Calculated properties

We ran r2SCAN on r2SCAN+rVV10 geometries on a surface Al atom (bonded to 5 O; 2.0 Å below the adsorbate-free surface's top heavy atom) beside reacted Ta(NMe2)5 (turned into C10H31N5Ta (with H from the slab, on O)) on amorphous Al2O3 with 7.2 OH per nm² (coverage 0.45 per nm²) (remark: one small patch, and a learned potential made the glass; the surface is metastable, as it has a lower form; other products may be lower) and found that its atoms-in-molecules (AIM) charge on Al in the ground state is 2.50 e and its atoms-in-molecules (AIM) charge on Al with the core vacancy present and its charge counted is 2.96 e.